Computed values

tetragonal silver cadmium aluminum telluride AgCd₂AlTe₄ (1 1 0) surface (I4̄2m, no. 121) by r²SCAN+rVV10 (remark: about 0.3 eV less on a face of like energy) => electron affinity (semilocal DFT) 3.89 eV, ionisation potential from a semi-local functional 5.44 eV